| Formula | Space group | Case | Theory | Relative change in the (0001) interplanar spacing [%] |
|---|---|---|---|---|
| CaMg2Bi2 | No. 164 | +0.75% biaxial strain in the (0001) plane | r2SCAN meta-GGA | -0.440 |
| BaCN2 | No. 166 | -1% biaxial strain in the (0001) plane | HSE06 hybrid DFT | 0.808 |
| 4H-SiC | No. 186 | -1.2% biaxial strain in the (0001) plane | r2SCAN meta-GGA | 0.211 |
| Hf3S2Se3Te | P3m1 | -1.6% biaxial strain in the (0001) plane | r²SCAN+D3(BJ) | 0.726 |
| ordered Sn0.5Ge0.5S0.5Te0.5 | No. 160 | +2.4% biaxial strain in the (0001) plane | DFT (PBEsol) | -2.600 |
| palmierite-type Ba3Nb2O8 | No. 166 | -1.6% biaxial strain in the (0001) plane | r2SCAN meta-GGA | 1.106 |
| GaAl5SbAs5 | No. 156 | -1.5% biaxial strain in the (0001) plane | HSE06 hybrid DFT | 0.660 |
| rhombohedral LaGaO3 | No. 167 | +3.6% biaxial strain in the (0001) plane | r2SCAN meta-GGA | -2.110 |
| Ti3S2Se4 | P3m1 | +1% biaxial strain in the (0001) plane | r²SCAN+D3(BJ) | -0.558 |
| NaGdSe2 | No. 166 | -2.4% biaxial strain in the (0001) plane | DFT (PBEsol) | 1.986 |
| ordered Sn0.5Ge0.25Si0.25 | No. 160 | -3% biaxial strain in the (0001) plane | r2SCAN meta-GGA | 1.353 |
| SrLaPSe | R3m | -0.8% biaxial strain in the (0001) plane | r2SCAN meta-GGA | 0.633 |
| ZnAl2SnO6 | No. 164 | +1.6% biaxial strain in the (0001) plane | r²SCAN+D3(BJ) | -2.859 |
| TaWMo2S8 | No. 156 | +0.5% biaxial strain in the (0001) plane | r²SCAN+D3(BJ) | -0.164 |
| PbSc2RuO6 | R3 | -1% biaxial strain in the (0001) plane | r2SCAN meta-GGA | 1.133 |
| ordered Cd0.2Hg0.4Zn0.4Se | No. 160 | +1.2% biaxial strain in the (0001) plane | r2SCAN meta-GGA | -0.931 |